DFT results

Crystal	Space group	System	Theory	Remark	Result
TaW2	Fmmm	-	PBEsol	-	density of states within about 0.2 eV of the Fermi level 0.438 states/eV per atom; mean Fermi velocity 7.847 10⁵ m/s
niobium disulphide	#186	-	PBE+D3(BJ)	-	density of states within about 0.2 eV of the Fermi level 0.558 states/eV per atom
Fe<sub>3</sub>Ni(010)	#65	5.8 Å thick film	WC	-	density of states within about 0.2 eV of the Fermi level 0.925 states/eV per atom; spin polarisation near the Fermi level -52.67 %; largest spin moment on one atom 2.770 μB
AuAg<sub>3</sub>(0001)	#194	9.4 Å thick film	PBEsol	doubtful	density of states within about 0.2 eV of the Fermi level 0.195 states/eV per atom
PtCoGeSi	#99	-	vdW-DF-C09	doubtful	density of states within about 0.2 eV of the Fermi level 0.552 states/eV per atom
NbMoN<sub>2</sub>	#187	-	r2SCAN	-	density of states within about 0.2 eV of the Fermi level 0.437 states/eV per atom
RhPd<sub>2</sub>(0001)	#164	6.7 Å thick film	PBEsol	-	density of states within about 0.2 eV of the Fermi level 1.958 states/eV per atom
VNbCN(11-20)	#156	8.7 Å thick film	PBE	-	density of states within about 0.2 eV of the Fermi level 0.687 states/eV per atom